Computed values

## Nd<sub>3</sub>FeCrSe<sub>7</sub> [P6<sub>3</sub>]
DFT (PBE) results
remark: 4f levels left out
theoretical k-mesh bandgap (can be wider than the actual bandgap, values under 0.1 eV given as 0): 0.00 eV

## Li<sub>2</sub>FeO<sub>2</sub>F [P-3m1]
DFT (r2SCAN) results
theoretical k-mesh bandgap (can be wider than the actual bandgap, values under 0.1 eV given as 0): 0.85 eV

## MgNi<sub>2</sub>F<sub>8</sub> [I422]
PBE+U results
theoretical k-mesh bandgap (can be wider than the actual bandgap, values under 0.1 eV given as 0): 1.49 eV

## Tm9V4P [P63/mmc]
DFT (PBE) results
remark: 4f levels left out
theoretical k-mesh bandgap (can be wider than the actual bandgap, values under 0.1 eV given as 0): 0.00 eV

## Gd<sub>2</sub>Fe<sub>17</sub>B<sub>3</sub> [R-3m]
PBE+U results
theoretical k-mesh bandgap (can be wider than the actual bandgap, values under 0.1 eV given as 0): 0.00 eV

## RbPtCrF<sub>7</sub> [Cmcm]
PBE+U results
theoretical k-mesh bandgap (can be wider than the actual bandgap, values under 0.1 eV given as 0): 0.75 eV

## Tm<sub>3</sub>Fe<sub>13</sub>C<sub>2</sub> [P6/mmm]
DFT (PBE) results
remark: 4f levels left out
theoretical k-mesh bandgap (can be wider than the actual bandgap, values under 0.1 eV given as 0): 0.00 eV

## SrGeVO<sub>4</sub> [Pnma]
DFT (r2SCAN) results
theoretical k-mesh bandgap (can be wider than the actual bandgap, values under 0.1 eV given as 0): 0.71 eV

## Ba2Ni3AgO6 [Fmmm]
DFT (r2SCAN) results
theoretical k-mesh bandgap (can be wider than the actual bandgap, values under 0.1 eV given as 0): 0.00 eV

## FeCo2MoO6 [R3]
PBE+U results
theoretical k-mesh bandgap (can be wider than the actual bandgap, values under 0.1 eV given as 0): 0.43 eV

## Mn<sub>5</sub>NiO<sub>8</sub> [P1]
DFT (r2SCAN) results
theoretical k-mesh bandgap (can be wider than the actual bandgap, values under 0.1 eV given as 0): 0.37 eV

## CdCo<sub>2</sub>GeO<sub>5</sub> [P4/nmm]
DFT (r2SCAN) results
theoretical k-mesh bandgap (can be wider than the actual bandgap, values under 0.1 eV given as 0): 1.10 eV

## SrYCo<sub>4</sub>O<sub>7</sub> [C2]
DFT (r2SCAN) results
theoretical k-mesh bandgap (can be wider than the actual bandgap, values under 0.1 eV given as 0): 0.00 eV

## bilayer manganite Sr<sub>2</sub>NdMn<sub>2</sub>O<sub>7</sub>
PBE+U results
remark: 4f levels left out
theoretical k-mesh bandgap (can be wider than the actual bandgap, values under 0.1 eV given as 0): 0.00 eV

## Ag<sub>2</sub>Cr<sub>3</sub>SbO<sub>8</sub> [R-3m]
PBE+U results
theoretical k-mesh bandgap (can be wider than the actual bandgap, values under 0.1 eV given as 0): 0.75 eV

## NaCrAsO4 [P-1]
PBE+U results
theoretical k-mesh bandgap (can be wider than the actual bandgap, values under 0.1 eV given as 0): 1.28 eV

## NaCoGeO<sub>4</sub> [P6<sub>2</sub>22]
PBE+U results
theoretical k-mesh bandgap (can be wider than the actual bandgap, values under 0.1 eV given as 0): 1.33 eV

## Dy<sub>4</sub>Fe<sub>3</sub>C<sub>5</sub> [C2/m]
DFT (PBE) results
remark: 4f levels left out
theoretical k-mesh bandgap (can be wider than the actual bandgap, values under 0.1 eV given as 0): 0.00 eV

## HoGdOs [Pnma]
PBE+U results
remark: 4f levels left out
theoretical k-mesh bandgap (can be wider than the actual bandgap, values under 0.1 eV given as 0): 0.00 eV

## Y2Fe17C [C2/m]
DFT (PBE) results
theoretical k-mesh bandgap (can be wider than the actual bandgap, values under 0.1 eV given as 0): 0.00 eV

## monoclinic B4Fe3O12Tb [C2]
PBE+U results
remark: 4f levels left out
theoretical k-mesh bandgap (can be wider than the actual bandgap, values under 0.1 eV given as 0): 2.47 eV

## Li<sub>2</sub>Ni<sub>2</sub>SbO<sub>6</sub> [C222<sub>1</sub>]
PBE+U results
theoretical k-mesh bandgap (can be wider than the actual bandgap, values under 0.1 eV given as 0): 0.68 eV

## Ni3MoF12 [I4/mmm]
DFT (r2SCAN) results
theoretical k-mesh bandgap (can be wider than the actual bandgap, values under 0.1 eV given as 0): 0.00 eV

## Ba<sub>6</sub>Cr<sub>5</sub>O<sub>15</sub> [R32]
PBE+U results
theoretical k-mesh bandgap (can be wider than the actual bandgap, values under 0.1 eV given as 0): 0.48 eV